PET-MAD-S 1.6 (machine-learned potential) predicts that monoclinic SnSi5C6 in Pm, no. 6 has a shear modulus (Hill average) of 157.6 GPa and a Young's modulus (Hill average) of 373.1 GPa. DFT (r2SCAN) predicts that cubic vacancy-ordered double perovskite rubidium hexaiodotellurate has a density of 4.321 g/cm³, a mean distance to the nearest neighbour of 3.218 Å, a lattice constant a of 11.77 Å and a mean distance from the Te site to its 6 nearest neighbours of 2.948 Å.